Computed values

r²SCAN run on tetragonal NaPtVF6 [No. 102] finished: maximum site-projected spin moment = 1.860 μ_B
PBE+U run on Li2Cr4O7 [C2/c] finished: maximum site-projected spin moment = 2.910 μ_B